Computed values

crystal; symmetry; case; method; average Mössbauer isomer shift (IS) referenced to ruthenium metal [mm/s]
Sc2Ru5AlB2; P4/mbm, no. 127; Mössbauer hyperfine parameters of 99Ru; DFT (r2SCAN); -0.21
CaRu6As4; P-6m2, no. 187; Mössbauer hyperfine parameters of 99Ru; DFT (r2SCAN); -0.57
Nb5VRu4; C2/m, no. 12; Mössbauer hyperfine parameters of 99Ru; DFT (r2SCAN); 0.03
Hf2Ru3Ir3; Pmmm, no. 47; Mössbauer hyperfine parameters of 99Ru; DFT (r2SCAN); -0.10
YBiRu2O7; Imma, no. 74; Mössbauer hyperfine parameters of 99Ru; DFT (r2SCAN); -0.28
Sc3CrRu4; P4/mmm, no. 123; Mössbauer hyperfine parameters of 99Ru; DFT (r2SCAN); -0.08
W2Ru5GaB2; P4/mbm; 99Ru Mössbauer spectrum; DFT (r2SCAN); -0.22
Sc2Ru5GaSi2; P4/mbm, no. 127; Mössbauer hyperfine parameters of 99Ru; DFT (r2SCAN); -0.39
Ti4MoRu3; P4/mmm, no. 123; Mössbauer hyperfine parameters of 99Ru; DFT (r2SCAN); 0.03
RuAsTe; P21; 99Ru Mössbauer spectrum; DFT (r2SCAN); -0.48
Ru3Pt5; P4/mmm, no. 123; Mössbauer hyperfine parameters of 99Ru; DFT (r2SCAN); -0.27
Ru5Ir3; Cmmm, no. 65; Mössbauer hyperfine parameters of 99Ru; DFT (r2SCAN); -0.07
Hf5Ru6Zn; Immm, no. 71; Mössbauer hyperfine parameters of 99Ru; DFT (r2SCAN); -0.18
NbCoRu; C2/m, no. 12; Mössbauer hyperfine parameters of 99Ru; DFT (r2SCAN); 0.07
Ru6ZnSi5; Immm; 99Ru Mössbauer spectrum; DFT (r2SCAN); -0.46
La6Ru2IrAu; R3, no. 146; Mössbauer hyperfine parameters of 99Ru; DFT (r2SCAN); 0.21
MgHf4Ru5; P4/mmm, no. 123; Mössbauer hyperfine parameters of 99Ru; DFT (r2SCAN); -0.16
ZrV4Ru5; P4/mmm, no. 123; Mössbauer hyperfine parameters of 99Ru; DFT (r2SCAN); 0.08
V5MoRu4; P4/mmm, no. 123; Mössbauer hyperfine parameters of 99Ru; DFT (r2SCAN); 0.07
V2WRu9; R3m; 99Ru Mössbauer spectrum; DFT (r2SCAN); 0.07
NbV3Ru4; P4/mmm, no. 123; Mössbauer hyperfine parameters of 99Ru; DFT (r2SCAN); 0.09
Ta5NbRu6; Immm, no. 71; Mössbauer hyperfine parameters of 99Ru; DFT (r2SCAN); 0.01
Ta4Ru5Rh; C2/m, no. 12; Mössbauer hyperfine parameters of 99Ru; DFT (r2SCAN); -0.04
Ta6NiRu5; Immm, no. 71; Mössbauer hyperfine parameters of 99Ru; DFT (r2SCAN); 0.07